{"formula": "Mg2HgIn2Ga", "sg": "Pm", "xc": "MACE-MPA-0 (machine-learned potential)", "lowest optical phonon at the zone centre (negative if imaginary) [cm⁻¹]": 21.33}
{"formula": "SnS2", "case": "sheet", "xc": "PBEsol", "lowest optical phonon at the zone centre (negative if imaginary) [cm⁻¹]": 194.8}
{"formula": "MoS2Se2W", "sg": "P-6m2, No. 187", "case": "biaxially strained by -1% in the (0001) plane", "xc": "r2SCAN+D3(BJ)", "lowest optical phonon at the zone centre (negative if imaginary) [cm⁻¹]": 28.52}
{"formula": "IrPtW2", "sg": "Pmm2, No. 25", "xc": "PET-MAD-S 1.6 (machine-learned potential)", "lowest optical phonon at the zone centre (negative if imaginary) [cm⁻¹]": 80.18}
{"formula": "FeSi-type GeRu", "case": "biaxially strained by +0.75% in the (001) plane", "xc": "MACE-MPA-0+D3(BJ) (machine-learned potential)", "lowest optical phonon at the zone centre (negative if imaginary) [cm⁻¹]": 121.6}
{"formula": "MgScGaSnN4", "sg": "Pm", "case": "+2.4% biaxial strain in the (100) plane", "xc": "PBEsol", "lowest optical phonon at the zone centre (negative if imaginary) [cm⁻¹]": 100.5}
{"formula": "CMg2OSr", "sg": "P3m1, No. 156", "xc": "PBEsol", "lowest optical phonon at the zone centre (negative if imaginary) [cm⁻¹]": 128.0}
{"formula": "Sn", "sg": "P6_3/mmc, No. 194", "xc": "PET-OMat-S (machine-learned potential)", "lowest optical phonon at the zone centre (negative if imaginary) [cm⁻¹]": 22.56}
{"formula": "AlCNZr", "sg": "P4/mmm, No. 123", "case": "biaxially strained by +1.5% in the (001) plane", "xc": "r2SCAN", "lowest optical phonon at the zone centre (negative if imaginary) [cm⁻¹]": -37.03}
{"formula": "Al2AsGa4P5", "sg": "Pmm2, No. 25", "xc": "GFN1-xTB (tight binding)", "lowest optical phonon at the zone centre (negative if imaginary) [cm⁻¹]": 55.31}
{"formula": "P2PbSi", "sg": "P3m1, No. 156", "case": "P = 2 GPa", "xc": "LDA", "lowest optical phonon at the zone centre (negative if imaginary) [cm⁻¹]": 47.49}
{"formula": "Ga8Te2Se3S3", "sg": "P3m1", "xc": "PBE+D3(BJ)", "lowest optical phonon at the zone centre (negative if imaginary) [cm⁻¹]": 14.29}
{"formula": "C3Hf3NZr", "sg": "Pmmm, No. 47", "xc": "MACE-MPA-0 (machine-learned potential)", "lowest optical phonon at the zone centre (negative if imaginary) [cm⁻¹]": 111.5}
{"formula": "CGe2Si", "sg": "P-4m2, No. 115", "case": "[100] axis strained uniaxially by +1%", "xc": "GFN1-xTB (tight binding)", "lowest optical phonon at the zone centre (negative if imaginary) [cm⁻¹]": 84.56}
{"formula": "WZ AsIn", "xc": "PW91", "lowest optical phonon at the zone centre (negative if imaginary) [cm⁻¹]": 38.09}
{"formula": "SnSi5Ge6", "sg": "Pm", "xc": "GFN1-xTB (tight binding)", "lowest optical phonon at the zone centre (negative if imaginary) [cm⁻¹]": 36.81}
{"formula": "SiSn", "sg": "Fmmm", "xc": "PET-MAD-S 1.6 (machine-learned potential)", "lowest optical phonon at the zone centre (negative if imaginary) [cm⁻¹]": 89.80}
{"formula": "Ni2InSb", "sg": "P21", "xc": "MACE-MPA-0 (machine-learned potential)", "lowest optical phonon at the zone centre (negative if imaginary) [cm⁻¹]": 50.49}
{"formula": "CuNiZn2", "sg": "Pmmm, No. 47", "case": "biaxially strained by +1.2% in the (010) plane", "xc": "PET-OMat-S (machine-learned potential)", "lowest optical phonon at the zone centre (negative if imaginary) [cm⁻¹]": 132.9}
{"formula": "CoNi9Pt2", "sg": "P4/mmm, No. 123", "xc": "EAM (force field)", "lowest optical phonon at the zone centre (negative if imaginary) [cm⁻¹]": 79.16}
{"formula": "GaIn2Sb3", "sg": "P-3m1, No. 164", "xc": "MACE-MPA-0 (machine-learned potential)", "lowest optical phonon at the zone centre (negative if imaginary) [cm⁻¹]": 47.71}
{"formula": "Ge3N4", "sg": "P31c", "xc": "PET-MAD-S 1.6 (machine-learned potential)", "lowest optical phonon at the zone centre (negative if imaginary) [cm⁻¹]": 116.7}
{"formula": "LiLaO2", "sg": "R-3m", "xc": "PBEsol", "lowest optical phonon at the zone centre (negative if imaginary) [cm⁻¹]": -110.6}
{"formula": "anatase (O2Ti)", "xc": "r2SCAN", "lowest optical phonon at the zone centre (negative if imaginary) [cm⁻¹]": 136.8, "mean electronic relative permittivity": 6.013, "long-wavelength refractive index (mean over directions)": 2.452, "birefringence (extraordinary less ordinary index)": -0.090, "measured": "electronic permittivity = 6.25 (anatase, single crystal, from square of refractive index), refractive index = 2.55 (anatase, visible), size of the birefringence = 0.07 (anatase, single crystal, at 589 nm)"}
{"formula": "Al4As2PSb", "sg": "Cm, No. 8", "xc": "PET-MAD-S 1.6+D3(BJ) (machine-learned potential)", "lowest optical phonon at the zone centre (negative if imaginary) [cm⁻¹]": 64.25}
{"formula": "Cu7Zn", "sg": "P2/m, No. 10", "xc": "MACE-MPA-0 (machine-learned potential)", "lowest optical phonon at the zone centre (negative if imaginary) [cm⁻¹]": 71.17}
{"formula": "AsK6P", "sg": "P-6m2, No. 187", "xc": "PET-OMat-S (machine-learned potential)", "lowest optical phonon at the zone centre (negative if imaginary) [cm⁻¹]": 50.60}
{"formula": "AlBN2", "sg": "P3m1, No. 156", "xc": "PBEsol", "lowest optical phonon at the zone centre (negative if imaginary) [cm⁻¹]": 301.5, "mean electronic relative permittivity": 4.941}
{"formula": "SnSiC2", "sg": "P-4m2", "case": "+1% biaxial strain in the (100) plane, other dimensions held", "xc": "PBEsol", "lowest optical phonon at the zone centre (negative if imaginary) [cm⁻¹]": 228.7, "mean electronic relative permittivity": 8.629, "long-wavelength refractive index (mean over directions)": 2.938}
{"formula": "Mo6SnAs", "sg": "Pm-3", "xc": "PET-OMAD-S (machine-learned potential)", "lowest optical phonon at the zone centre (negative if imaginary) [cm⁻¹]": 115.8}
{"formula": "InNPSc", "sg": "P3m1, No. 156", "case": "biaxially strained by +0.75% in the (0001) plane", "xc": "PET-OMAD-S (machine-learned potential)", "lowest optical phonon at the zone centre (negative if imaginary) [cm⁻¹]": 94.36}
{"formula": "InO6Pb2Ta", "sg": "P4/mmm, No. 123", "xc": "MACE-MPA-0 (machine-learned potential)", "lowest optical phonon at the zone centre (negative if imaginary) [cm⁻¹]": -169.4}